First-principles data

Task: estimate the r2SCAN+D3(BJ)-ATM+SOC result for the (001) surface of Sc3Se (Cmcm) (4.2 Å film).
Answer: work function 3.10 eV

Task: estimate the hybrid DFT (HSE06) result for the (100) facet of Cs3PtO4 (I4/mmm) (6.7 Å film).
Answer: work function 4.21 eV

Q: What does DFT (r2SCAN) give for a (100)-cut slab of Rh2InSn (about 9 Å thick ({110} on the underlying cubic axes), with Ga for the outermost In)?
A: The work function is 4.66 eV.

Task: estimate the HISS result for the (110) facet of Ti3Nb2Ru5 (P2/m) (11.2 Å film).
Answer: work function 3.58 eV

Q: What does DFT-PBEsol give for the (11-20) facet of Mg2Au4AgAl (R-3m) (11.4 Å film)?
A: The work function is 4.45 eV.

Q: What does DFT (r2SCAN) give for the (010) surface of Sr2ZnGa2 (C2/m) (4.7 Å film)?
A: The work function is 2.56 eV.

Task: estimate the DFT-PBEsol result for the (100) facet of BaRh2GeP (I4mm) (8.0 Å film).
Answer: work function 3.90 eV

Task: estimate the HISS result for a neutral Al-on-Mg antisite defect (Al_Mg) in a sheet of Mg2Al2S2Se3 (36-atom cell) (remark: doubtful).
Answer: work function 2.71 eV